Calculated properties

Q: What does r2SCAN meta-GGA give for a sulfur atom occupying a phosphorus lattice site (SP) (next to 4 Mo and 2 Ti) in TiMoP2 (Imm2) (1/18 substitution)?
A: The ΔE_sub is -0.1 eV.

Q: What does r2SCAN meta-GGA give for an aluminum atom occupying a silicon lattice site (AlSi) in YScSi2O7 (C2) (1/6 substitution)?
A: The ΔE_sub is 2.7 eV.

Task: estimate the r²SCAN+SOC result for a gallium atom occupying a silicon lattice site (GaSi) in Y2AlSi2 (C2/m) (1/14 substitution) (remark: doubtful: it includes the strain energy of another functional's geometry).
Answer: ΔE_sub 0.4 eV

Task: estimate the PBE+D3(BJ) result for Se substituting for P in CdSnPSb (R3m) (1 in 7) (remark: doubtful: it includes the strain energy of another functional's geometry).
Answer: ΔE_sub -0.9 eV